Simulation summary

We ran LDA on the (11-20) surface of InAlAs2 (P3m1) (10.4 Å film) and found that its surface energy σ is 0.65 J m⁻². We ran PBEsol on the (100) surface of SrBiO2Cl (Cmcm) (11.4 Å film) and found that its surface energy σ is 0.93 J m⁻². When a (11-20)-oriented surface of Ga2NAs (R3m, #160) (7.1 Å film) is calculated with PET-MAD-S 1.6 (machine-learned potential), the surface energy σ is 0.26 J m⁻². We ran PET-MAD-S 1.6 (machine-learned potential) on a (111)-oriented surface of Cs2TeCl6 (Fm-3m, #225) (11.6 Å film) and found that its surface energy σ is 0.09 J m⁻². We ran PBEsol on the (001) surface of Mg2ZnO3 (C2/m) (5.7 Å film) and found that its surface energy σ is 1.41 J m⁻². We ran LDA on a (001)-oriented surface of rock-salt ThN (Fm-3m, #225) (12.8 Å film) and found that its surface energy σ is 1.46 J m⁻². We ran PBE on a (0001)-oriented surface of η-TiNi3 (P63/mmc, #194) (6.2 Å film) and found that its surface energy σ is 2.15 J m⁻². When a (10-10)-oriented surface of HfN (P63/mmc, #194) (10.8 Å film) is calculated with PBEsol, the surface energy σ is 2.42 J m⁻². When a (11-20)-oriented surface of ordered Hg0.5Zn0.5S (P3m1, #156) (3.9 Å film) is calculated with PET-OMat-S (machine-learned potential), the surface energy σ is 0.15 J m⁻². When a (010)-oriented surface of IrPtSi2 (Pmc21, #26) (6.0 Å film) is calculated with PBEsol, the surface energy σ is 2.22 J m⁻². When a (100)-oriented surface of CuAl6 (C2/m, #12) (5.6 Å film) is calculated with MACE-MPA-0 (machine-learned potential), the surface energy σ is 0.85 J m⁻². When a (11-20)-oriented surface of CuPt-type In0.5Ga0.5P (4.1 Å film) is calculated with PBE, the surface energy σ is 0.47 J m⁻². We ran SevenNet-l3i5 (machine-learned potential) on the (100) surface of Ag2NiSn (Pmn21) (4.6 Å film) and found that its surface energy σ is 0.77 J m⁻². We ran r2SCAN on a (10-10)-oriented surface of MgS (P63mc, #186) (3.5 Å film) (remark: doubtful: it includes the strain energy of another functional's geometry) and found that its surface energy σ is 0.83 J m⁻². When a (010)-oriented surface of Mg2CdZnO4 (Amm2, #38) (12.0 Å film) is calculated with MACE-MPA-0 (machine-learned potential), the surface energy σ is 0.88 J m⁻². When a (10-11)-oriented surface of trigonal Te (P3121, #152) (11.6 Å film) is calculated with revPBE+D3(BJ), the surface energy σ is 0.91 J m⁻².